According to r²SCAN, Cu at the Σ5 (001) twist boundary in face-centred cubic Rh (substituting for Rh 1.1 Å from the boundary plane, one solute atom per 0.72 nm²) (remark: this method missed its lab check) has a segregation energy from a substitutional site in bulk Rh (negative if bound) of -0.21 eV.